NaLi2Ta3O6 [No. 8] | r2SCAN+rVV10 (remark: doubtful) | average electron effective mass 1.26 m0
La2ScAlO6 [No. 187] | r2SCAN+D3(BJ)-ATM | average electron effective mass 0.59 m0
ordered PbS0.4Se0.6 [No. 160] | DFT (LDA) | average electron effective mass 0.35 m0
Sr2ThS4 [No. 65] | DFT-PBEsol | average electron effective mass 0.66 m0
Ga2AlB2N5 [R3m] | DFT-r2SCAN | average electron effective mass 0.41 m0
Ag3TaSe2Te2 [No. 35] | DFT-PBEsol (remark: doubtful) | average electron effective mass 0.99 m0
ZnGeTe2 [No. 156] | rev-vdW-DF2 (remark: doubtful) | average electron effective mass 0.21 m0
BiInS3 [No. 36] | DFT (LDA) | average electron effective mass 0.55 m0
Ga4PAsSb2 [No. 82] | DFT-r2SCAN | average electron effective mass 0.05 m0
ZnMoN2 [No. 194] | DFT-PBEsol (remark: doubtful: the gap is so narrow that the bands may be inverted) | average electron effective mass 0.50 m0
Mg2AsPS6 [No. 146] | rVV10 | average electron effective mass 0.73 m0
SrMgO4 [No. 5] | MVS | average electron effective mass 1.53 m0
MgSiPAs [No. 9] | DFT-PBEsol | average electron effective mass 0.35 m0
Sb4Se4TeS [No. 10] | r2SCAN+D3(BJ) (remark: doubtful: the gap is so narrow that the bands may be inverted) | average electron effective mass 0.15 m0
CsKSb2SSe3 [No. 1] | DFT-r2SCAN | average electron effective mass 0.59 m0
KGeP [P3m1] | DFT-r2SCAN | average electron effective mass 0.29 m0
LuWN3 [No. 11] | DFT (LDA) | average electron effective mass 0.42 m0
SrHOBr [No. 186] | DFT-r2SCAN | average electron effective mass 0.36 m0
CdHg2ZnTe4 [No. 6] | HISS | average electron effective mass 0.08 m0
NaCaClBr2 [Cmcm] | DFT-r2SCAN (remark: doubtful) | average electron effective mass 0.37 m0
K2CuF2Br2 [No. 12] | r2SCAN+rVV10 (remark: doubtful) | average electron effective mass 3.57 m0
CuCdI3 [No. 12] | vdW-DF2 | average electron effective mass 0.21 m0
Mg2Si2P3As [C2] | r2SCAN+D4 | average electron effective mass 0.35 m0
KAuF6 [No. 148] | DFT-PBEsol (remark: doubtful: two programs disagree under PBEsol) | average electron effective mass 4.73 m0